Calculated properties

r²SCAN gives ScCo2Zn4 in I4/mmm a Sc-site V<sub>zz</sub> of 1.18 ×10²¹ V/m², an asymmetry parameter η of the Sc EFG tensor of 0.06, an abs(C<sub>Q</sub>) for Sc of 6.30 MHz, a Sc NQR frequency ν<sub>NQR</sub> (highest line) of 1.35 MHz, a Zn-site V<sub>zz</sub> of -4.57 ×10²¹ V/m² and an asymmetry parameter η of the Zn EFG tensor of 0.17.

r2SCAN+rVV10 predicts that Ba<sub>6</sub>SbSe<sub>4</sub> in Cmcm has a Sb-site V<sub>zz</sub> of -12.6 ×10²¹ V/m², an asymmetry parameter η of the Sb EFG tensor of 0.65, an abs(C<sub>Q</sub>) for Sb of 165 MHz and a Sb NQR frequency ν<sub>NQR</sub> (highest line) of 46.3 MHz.

r²SCAN predicts that YNiZn<sub>11</sub> in C2/m has an Y-site V<sub>zz</sub> of -2.56 ×10²¹ V/m², an asymmetry parameter η of the Y EFG tensor of 0.43, a Ni-site V<sub>zz</sub> of 1.35 ×10²¹ V/m², an asymmetry parameter η of the Ni EFG tensor of 0.50, an abs(C<sub>Q</sub>) for Ni of 5.27 MHz and a Ni NQR frequency ν<sub>NQR</sub> (highest line) of 2.75 MHz.

r2SCAN+rVV10 gives CsAgZnI<sub>4</sub> in P2<sub>1</sub>/m a Zn-site V<sub>zz</sub> of 2.08 ×10²¹ V/m², an asymmetry parameter η of the Zn EFG tensor of 0.44, an abs(C<sub>Q</sub>) for Zn of 6.12 MHz and a Zn NQR frequency ν<sub>NQR</sub> (highest line) of 1.77 MHz.

r2SCAN+rVV10 gives C<sub>9</sub>H<sub>10</sub>NO<sub>9</sub>Sm in P-1 a N-site V<sub>zz</sub> of -3.96 ×10²¹ V/m², an asymmetry parameter η of the N EFG tensor of 0.55, an abs(C<sub>Q</sub>) for N of 1.96 MHz and a N NQR frequency ν<sub>NQR</sub> (highest line) of 1.74 MHz.

r²SCAN gives Hf<sub>3</sub>Au<sub>4</sub>Al<sub>2</sub> in C2/m an Al-site V<sub>zz</sub> of 3.19 ×10²¹ V/m², an asymmetry parameter η of the Al EFG tensor of 0.26, an abs(C<sub>Q</sub>) for Al of 11.3 MHz and an Al NQR frequency ν<sub>NQR</sub> (highest line) of 3.35 MHz.

r²SCAN predicts that Rh3Ir2Pd in P4/mmm has a Pd-site V<sub>zz</sub> of 1.60 ×10²¹ V/m², an asymmetry parameter η of the Pd EFG tensor of 0.00, an abs(C<sub>Q</sub>) for Pd of 25.5 MHz and a Pd NQR frequency ν<sub>NQR</sub> (highest line) of 7.66 MHz.

r²SCAN predicts that CdGeN2 in Pna21 has a Cd-site V<sub>zz</sub> of -4.63 ×10²¹ V/m², an asymmetry parameter η of the Cd EFG tensor of 0.88, a Ge-site V<sub>zz</sub> of 0.93 ×10²¹ V/m², an asymmetry parameter η of the Ge EFG tensor of 0.30, an abs(C<sub>Q</sub>) for Ge of 4.43 MHz and a Ge NQR frequency ν<sub>NQR</sub> (highest line) of 0.732 MHz.